Computed values

Q: What does r²SCAN give for orthorhombic Li2CuSb in Cmcm?
A: The ΔHf is -0.46 eV per atom.

Task: estimate the Ziman's formula (on r2SCAN's electron-phonon coupling, with PBEsol's spin-orbit correction) result for hexagonal CaPt2B in P6_222 (spin-orbit: if heavy).
Answer: r2SCAN phonon-limited temperature coefficient of resistivity α at 300 K with any correction for spin-orbit coupling 0.390 % per K

Task: estimate the r²SCAN result for trigonal Ni2Be2Si in P3m1.
Answer: electrical resistivity due to phonon scattering at 300 K in the direction of highest conductivity, calculated with r²SCAN 9.93 μΩ·cm, ratio of the largest to the smallest principal resistivity calculated with r2SCAN 1.00, phonon-limited resistivity at 77 K from the Ziman formula (r2SCAN) 1.07 μΩ·cm, temperature coefficient of the phonon-limited resistivity at 300 K 0.406 % per K, r2SCAN Drude scattering time τ at 300 K 11.7 fs and intraband plasma energy at the r2SCAN level 6.47 eV

Q: What does r²SCAN give for orthorhombic Cs2Zn3Te4 in Ibam?
A: The modulus of elasticity in shear is 12 GPa and the Young's modulus of elasticity is 30 GPa.

In experiments on ZnGeP2 (I-42d), the density is 4.12 g/cm³ (single crystal). In experiments on ZnGeP2 (chalcopyrite, I-42d), the smallest direct gap is 2.37 eV (298 K).
Q: What does HSE give for orthorhombic ZnGeP2 in Pna2_1?
A: The calculated min. direct gap is 1.98 eV, the density is 4.12 g cm⁻³ and the energy above the convex hull of competing phases is 9 meV per atom.

Task: estimate the r²SCAN result for tetragonal Mg2RhPdIn2(101) in P-4m2.
Answer: E_surf 1.18 J m-2

Task: estimate the r2SCAN+rVV10 result for CaAl2Si2-type BaCd2As2 in P-3m1.
Answer: magnetic moment 0.00 Bohr magnetons per atom

Task: estimate the r2SCAN+rVV10 result for cubic SrF2.
Answer: magnetic moment 0.00 Bohr magnetons per atom

Task: estimate the Boltzmann equation in PET-MAD, on a structure that the potential relaxed and DFT didn't result for orthorhombic NaAg3Si2O6 in Pca2_1 (temperature: 300).
Answer: relative coherence contribution to the lattice thermal conductivity at 300 K (BTE, machine-learned potential) 51.87 %, MLIP-BTE ratio of four-phonon to total scattering for heat-conducting modes at T = 300 K 13.2 %, phonon MFP at 50% of cumulative κL at 300 K from the Boltzmann transport equation with an MLIP 1.5 nm, a-axis lattice thermal conductivity at 300 K (BTE, machine-learned potential) 0.77 W/m-K, lattice contribution to the thermal conductivity along b at 300 K (Boltzmann transport, ML interatomic potential) 1.45 W/m-K and c-axis κ_lat at 300 K from Boltzmann transport with a machine-learned force field 0.71 W/m-K

Task: estimate the r²SCAN result for Al4Ge2SiBS4 in P3m1 (spin-orbit: if heavy).
Answer: logarithmic average phonon frequency ω_log 17.5 meV and r2SCAN λ⟨ω²⟩ with spin-orbit correction where applied 314 meV²

Task: estimate the Boltzmann transport with scattering in proportion to the density of states (r2SCAN's bands fitted to HSE06's, with spin-orbit coupling) result for tsumoite (BiTe).
Answer: undoped Seebeck coefficient at 300 K (scattering rate proportional to the DOS) 20 uV/K, S (n-type, 10²⁰ cm⁻³, 300 K, τ ∝ 1/DOS) -36 uV/K and thermopower at p = 10²⁰ cm⁻³ and T = 300 K with a scattering rate proportional to the density of states 8 uV/K

Q: What does r²SCAN give for monoclinic AcInBiSb in P2_1/m?
A: The density is 8.45 g cm⁻³, the energy above the convex hull of competing phases is 39 meV per atom, the cohesive energy is 3.45 eV per atom and the density of states at the Fermi energy is 0.24 per eV per atom.

Q: What does r²SCAN give for orthorhombic HfSiOTe3 in Cmmm?
A: The atomic volume is 27.9 A^3/atom.

Task: estimate the r²SCAN result for rhombohedral Mg3ZnTi4O12 in R3.
Answer: modulus of elasticity in shear 88 GPa and Young's modulus of elasticity 227 GPa

Q: What does r2SCANh give for orthorhombic LiGaTiO4 in Imma?
A: The high-frequency dielectric constant ε∞ is 4.29, the lowest optical phonon frequency at Γ is 96 cm^-1 and the highest zone-centre vibrational frequency including the LO shift is 872 cm^-1.

Task: estimate the r2SCAN+rVV10 result for CuHgCdAlTe4 in I-4.
Answer: modulus of elasticity in shear 18 GPa and Young's modulus of elasticity 49 GPa